Calculated properties

With HSE06, we obtain for a Mn_Si center in diamond cubic silicon (space group Fd-3m, No. 227) (in its lowest form at each charge) (remark: it may have changed its form) an E_form(ε = +1%) − E_form(ε = 0), uniaxial σ ∥ [110], q = 0, lowest-energy orientation of -81 meV.
With HSE06, we obtain for Zn on Si's site in 3C-SiC (space group F-43m) (in its lowest form at each charge) (remark: it may have changed its form; not checked against measurements) an E_form(ε = +1%) − E_form(ε = 0), uniaxial σ ∥ [110], q = 0, lowest-energy orientation of -112 meV.
Calculations on a Hg_Si center in zinc-blende SiGe (an ordered alloy, in its lowest form at each charge) with HSE06 (remark: the spin is unsure; it may have changed its form; not checked against measurements) yield an E_form(ε = +1%) − E_form(ε = 0), uniaxial σ ∥ [110], q = 0, lowest-energy orientation of -94 meV.
Calculations on a Cd_C center in cubic diamond (carbon) (in its lowest form at each charge) with HSE06 (remark: it may have changed its form) yield an E_form(ε = +1%) − E_form(ε = 0), uniaxial σ ∥ [110], q = 0, lowest-energy orientation of -477 meV.